Simulation summary

compound, system, theory, remark, "binding energy of H relative to an interstitial H 8.6 Å into the Si0.25Ge0.75, EF at the VBM of Si0.25Ge0.75 (positive = bound) [eV]"
regular Si-Si bond with an added H atom near the SiO2/relaxed Si0.25Ge0.75(001) interface, "Si0.25Ge0.75 side of interface 2, d = 0.7 Å", r²SCAN, one site in one model; not checked against measurements, 0.54